Crystal	Symmetry	Case	Functional	Result
Ga$_2$NP	R3m, no. 160	-1.5% isotropic strain within the (0001) plane	DFT-r2SCAN	strain normal to the (0001) plane 0.717 %
WIr$_2$Cu	I4/mmm, no. 139	-	DFT-PBEsol	elastic constant C13 272.5 GPa; elastic constant C33 475.1 GPa; elastic constant C44 165.4 GPa; Drude plasma energy (mean over directions) 5.621 eV; Drude plasma energy (in the basal plane) 5.047 eV; Drude plasma energy (along c) 6.623 eV
NiCo$_4$	I4/m, no. 87	-	HSE03	net magnetic moment 1.7 μB/atom
KInC$_2$O$_6$	R-3, no. 148	-	SevenNet-0 (machine-learned potential)	elastic constant C44 13.45 GPa; Poisson's ratio (Hill average) 0.297; longitudinal speed of sound in a polycrystal 4.505 km/s; transverse speed of sound in a polycrystal 2.420 km/s; elastic Debye temperature 334.9 K
MgHfPd$_2$	Fm-3m, no. 225	-	DFT-r2SCAN	formation energy -0.7 eV/atom
RbZnInBr6	P312	-	vdW-DF3-opt2	volume 34 Å³/atom
NbMo$_4$	R-3m, no. 166	-	DFT-HSE06	bulk modulus 269 GPa
BaMgSe$_2$	P6$_3$/mmc, no. 194	-	HSE12+SOC	elastic constant C13 29.42 GPa; elastic constant C33 101.7 GPa; elastic constant C44 26.56 GPa; Poisson's ratio (Hill average) 0.293; longitudinal speed of sound in a polycrystal 4.071 km/s; transverse speed of sound in a polycrystal 2.203 km/s
Ta3MoW4	Cmmm	-	DFT-PBEsol	bulk modulus 276 GPa
Sc3VRu4	P4/mmm	-	SOGGA	formation energy -0.4 eV/atom
AsSeBr	P3m1, no. 156	-	HSE06+D3(BJ)	calculated band gap 1.5 eV
Ti$_2$TaRh$_3$	P4/mmm, no. 123	-	SevenNet-l3i5 (machine-learned potential)	elastic constant C44 15.02 GPa; Poisson's ratio (Hill average) 0.423; longitudinal speed of sound in a polycrystal 4.245 km/s; transverse speed of sound in a polycrystal 1.551 km/s; elastic Debye temperature 210.1 K